Si₂CN₄ (Aea2), Arᵢ center by DD-RSH-CAM → distance from the Ar atom to its nearest neighbour, C (charge 0) 2.67 Å, distance from the Ar atom to its nearest neighbour, C (charge -2) 2.81 Å, distance from the Ar atom to its nearest neighbour, C (charge -4) 2.80 Å